Calculated properties

| formula | system | theory | remark | total ionization cross section at an incident electron energy of 100 eV [Å²] | total ionization cross section at an incident electron energy of 200 eV [Å²] | total ionization cross section at an incident electron energy of 500 eV [Å²] | total ionization cross section at an incident electron energy of 1000 eV [Å²] |
|---|---|---|---|---|---|---|---|
| gaseous BMe3 | name: trimethylborane | binary-encounter-Bethe (BEB) theory on G0W0 levels//ωB97X-D3(BJ) | not checked against measurements | 11.4 | 8.84 | 5.10 | 3.07 |